With scalar-relativistic r²SCAN, we obtain for a pair of neutral Na and Hf atoms in vacuum (Φ = V/VC, with VC the bare-nucleus Coulomb repulsion, lowest electronic state found) (remark: not checked against measurements; lacks spin-orbit coupling, which matters here) a screening function at an interatomic distance of 2.6 Å of 1.59e-05 and a screening function at an interatomic distance of 2.8 Å of -4.17e-05.

Calculations on a tantalum–hydrogen defect pair (Ta_Zr–H_i) in monoclinic zirconium(IV) oxide (charge 0, C1 symmetry, local vibrational mode: the 3rd highest of 3) with PBEsol at r²SCAN's lattice yield a harmonic frequency ω of 964 cm⁻¹.

Calculations on gaseous GaCl(AsH3)⁺ (doublet, cation of: (arsine)chlorogallium) with ωB97X-D3(BJ) yield a ZPE of 0.711 eV, a harmonic frequency of the softest vibrational mode of 53 cm⁻¹ and a max. harmonic vib. freq. of 2394 cm⁻¹.

With optB88-vdW//rev-vdW-DF2, we obtain for NiF2 adsorbed on Ni/Si-terminated NiSi(010) (axes b < a < c) (remark: the same calculation in rev-vdW-DF2 missed its lab check; some starts fell apart, so it may be short-lived) a chemisorption or physisorption energy (negative if bound) of -3.29 eV and a formation energy relative to Ni(s), HF(g) and H2(g) of -0.92 eV.

With r²SCAN+rVV10, we obtain for Si2H6 on amorphous Al2O3 with 7.2 OH/nm² (molecular adsorbate, areal density 0.90 nm⁻²) (remark: one small patch, and a learned potential made the glass; the surface is metastable, as it has a lower form; some Bader basins are ill defined) an adsorbate charge state from Bader charge analysis (net charge, electron gain negative) of 0.01 e.

With LAK with a full core hole on r²SCAN geometries, we obtain for an O atom (of a hydroxyl; neighbours In at 2.12 Å (which has 6 O), In at 2.20 Å (6 O), In at 2.38 Å (6 O); H at 0.984 Å; 0.98 Å from the defect) at interstitial H (charge +1; as a hydroxyl; nearest metals In at 2.7 Å, In at 2.7 Å, In at 2.8 Å, In at 3.0 Å and In at 3.1 Å) in a-In–Ga–Zn–O with cation ratio In:Ga:Zn = 4:1:1 (broadening = 1 eV, energy calibrated to expt. ZnO peak) (remark: not checked against measurements; a learned potential made the glass; the structure isn't a minimum in HSE06; includes a lasting rearrangement of the glass) an O K-edge σ_abs at peak 1 of 2 of 1.34 Mb and a maximum cross-section σ_max of O K-edge absorption peak 2 of 2 of 0.46 Mb.

With DFT-r2SCAN, we obtain for layered hexagonal (held flat) GaN with In on 8.33% of the cation sites (stress-free, one quasi-random Ga44In4N48 cell) (remark: not checked against measurements) a relative energy with respect to the wurtzite phase of 477.8 meV per formula unit.

Calculations on gaseous SbCl2Br (name: bromodichloroantimony) with ωB97M-V//ωB97X-D3(BJ) yield an energy change on structural relaxation of the cation after vertical ionization of -0.29 eV and an E(anion, optimized) − E(anion, neutral geometry) of -1.53 eV.

With DFT-r2SCAN, we obtain for Yb-doped wurtzite AlN with Yb on 16.7% of cation sites (zero stress, one Al40Yb8N48 special quasirandom structure (SQS), single-domain) (remark: not checked against measurements) an elastic modulus C11 of 329 GPa, an elastic modulus C12 of 139 GPa, an elastic modulus C13 of 120 GPa, an elastic modulus C33 of 290 GPa and an elastic modulus C44 of 102 GPa.

Calculations on Ni_6/h-BN monolayer (lowest total energy among the structures sampled, no cluster-surface reaction) with r²SCAN+rVV10 (remark: this method missed its lab check) yield an energy gain per atom on clustering of isolated adatoms (positive if clustering is favourable) of 2.03 eV, an energy required to detach a single atom from the cluster onto the bare surface as an isolated adatom of 2.68 eV, an energy per atom relative to the bulk metal of 2.17 eV, an Eb/n relative to isolated gas-phase atoms (positive = bound) of 2.68 eV, an energy required to break up into separate 4- and 2-atom clusters on the surface of 3.20 eV and an energy required to break up into separate 3- and 3-atom clusters on the surface of 3.28 eV.

Calculations on the gas-phase dissociative ionization e⁻ + EtPO3H2 → CH3CH2PO2OH⁺ (rearranged) + H + 2 e⁻ (parent molecule: ethylphosphonic acid) with CCSD(T)//ωB97X-D3(BJ) (remark: not checked against measurements) yield a thermodynamic threshold (T = 0 K) of 12.26 eV.

Calculations on Si on Ru's site at the intrinsic stacking fault on (111) in Ru (Fm-3m) with r²SCAN (VASP) (remark: this method missed its lab check; the reference site may not be converged) yield a Δγ per 1% of sites (dilute random solution estimate) of 18.4 mJ/m².